Calculated properties

When Al on Si's site next to Al on Si's site in diamond cubic Si [Fd-3m] (net spin 0 μB at charge 0 and 1 μB at charge -1) is calculated with DD-r2SCAN + one-dimensional multiphonon theory with HSE06 coupling (remark: from an extrapolated curve; such values missed their lab check badly, and real capture can be far faster), the direct multiphonon capture cross-section at 300 K (electron capture at charge 0) is 1.2e-18 cm² and the direct multiphonon capture cross-section at 300 K (hole capture at charge -1) is 1.2e-14 cm². We ran HSE06 + one-dimensional multiphonon theory on a vacancy of C in 3C-SiC [F-43m] (net spin 1 μB at charge +1 and 0 μB at charge 0) (remark: such values missed their lab check badly, and real capture can be far faster) and found that its direct multiphonon capture cross-section at 300 K (hole capture at charge 0) is 3.9e-19 cm², its direct multiphonon capture cross-section at 150 K (hole capture at charge 0) is 1.6e-19 cm², its direct multiphonon capture cross-section at 450 K (hole capture at charge 0) is 1.2e-18 cm², its direct multiphonon capture coefficient at 300 K (hole capture at charge 0) is 3.5e-12 cm³/s and its activation energy of the capture cross-section near 300 K (hole capture at charge 0) is 0.06 eV.